{"compound": "HgCd2Se3", "space_group": "Cc", "method": "Stillinger-Weber (force field)", "largest normal-mode wavenumber at the simulation cell's Brillouin-zone center [cm⁻¹]": 250.4}
{"compound": "RbSnInBr4Cl2", "space_group": "C2", "method": "optPBE-vdW", "largest normal-mode wavenumber at the simulation cell's Brillouin-zone center [cm⁻¹]": 219.4}
{"compound": "ZrHfCa₂O₆", "space_group": "No. 12", "method": "hybrid DFT (HSE06)", "largest normal-mode wavenumber at the simulation cell's Brillouin-zone center [cm⁻¹]": 735.0, "ΔE_mix vs. Cmcm CaZrO₃ and Cmcm CaHfO₃ [meV atom⁻¹]": 0.171}
{"compound": "chalcopyrite GaLiSe₂", "method": "r2SCAN+D4", "largest normal-mode wavenumber at the simulation cell's Brillouin-zone center [cm⁻¹]": 350.6}
{"compound": "Cr2GaC", "space_group": "C2/m", "method": "MACE-MPA-0 (machine-learned potential)", "largest normal-mode wavenumber at the simulation cell's Brillouin-zone center [cm⁻¹]": 604.6}
{"compound": "Co₃Ge", "space_group": "No. 221", "method": "MACE-MPA-0 (machine-learned potential)", "largest normal-mode wavenumber at the simulation cell's Brillouin-zone center [cm⁻¹]": 250.9}
{"compound": "NiMnLuGe₂", "space_group": "No. 119", "method": "hybrid DFT (HSE06)", "remark": "doubtful", "largest normal-mode wavenumber at the simulation cell's Brillouin-zone center [cm⁻¹]": 305.9, "ΔE_mix vs. I4/mmm LuMn₂Ge₂ and I4/mmm LuNi₂Ge₂ [meV atom⁻¹]": -0.084}
{"compound": "KCs₃H₄", "space_group": "No. 221", "method": "rev-vdW-DF2", "largest normal-mode wavenumber at the simulation cell's Brillouin-zone center [cm⁻¹]": 553.9}
{"compound": "GaTeH", "space_group": "No. 1", "method": "r2SCAN+D3(BJ)", "largest normal-mode wavenumber at the simulation cell's Brillouin-zone center [cm⁻¹]": 4354}
{"compound": "ZnBa₂TeO₆", "space_group": "No. 225", "method": "DFT (r2SCAN)", "largest normal-mode wavenumber at the simulation cell's Brillouin-zone center [cm⁻¹]": 697.7}
{"compound": "WCo3", "space_group": "I4/mmm", "method": "EAM (force field)", "remark": "doubtful: it relaxed to a cell whose proportions differ from the given one's by over 8%", "largest normal-mode wavenumber at the simulation cell's Brillouin-zone center [cm⁻¹]": 298.9}
{"compound": "MgZn4Se2STe2", "space_group": "Cm", "method": "DFT (r2SCAN)", "largest normal-mode wavenumber at the simulation cell's Brillouin-zone center [cm⁻¹]": 335.6, "ΔE_mix vs. Cm MgZn₄Se₃Te₂ and Cm MgZn₄S₃Te₂ [meV atom⁻¹]": 2.265}